Within one-shot HSE06 on r²SCAN+rVV10 orbitals and geometries, a polar o-phase (Pca21) ZrO2 (100) film with 6 layers of metal ions and vacuum on both sides (polar axis c, with 4 H2O taken up on each face per 26 Å² cell) (remark: not checked against measurements; some molecules are loosely bound and turn easily; sensitive to the arrangement of H; the k-mesh can miss a band edge) is found to have an E_vac − E_VBM at the surface with the higher E_vac of 8.13 eV, an ionisation potential referenced to the lower of the two faces' vacuum levels of 6.57 eV, an electron affinity (EA) at the higher-vacuum-level face of 2.47 eV, an electron affinity χ at the face with the lower vacuum level of 0.92 eV and a calculated Eg (counting any surface states) of 5.65 eV.

an M-phase (P21/c) Hf0.5Zr0.5O2 (100) film with 6 layers of metal ions and vacuum on both sides (Hf and Zr in alternate planes, with 1 NH3 taken up on each face per 27 Å² cell) was studied in HSE06 on r²SCAN+rVV10 geometries (remark: this method missed its lab check; sensitive to the arrangement of H; the k-mesh can miss a band edge), where its depth of the bulk valence band maximum below the average of the two surface vacuum levels equals 6.54 eV.

an M-phase (P21/c) HfO2 (110) film with 8 layers of metal ions and vacuum on both sides (with 1 HCl taken up on each face per 38 Å² cell) was studied in r²SCAN+rVV10 (remark: the same calculation in HSE06 missed its lab check; sensitive to the arrangement of H; the k-mesh can miss a band edge), where its depth of the bulk valence band maximum below the average of the two surface vacuum levels equals 8.19 eV.

a substrate-free TiO2 film (tetragonal rutile, P42/mnm) with (100) orientation and 10 layers of cations (bare) was studied in one-shot HSE06 on r²SCAN+rVV10 orbitals and geometries (remark: not checked against measurements; the k-mesh can miss a band edge), where its E_vac − E_VBM at the surface with the higher E_vac equals 8.50 eV and its ionisation potential referenced to the lower of the two faces' vacuum levels equals 8.47 eV.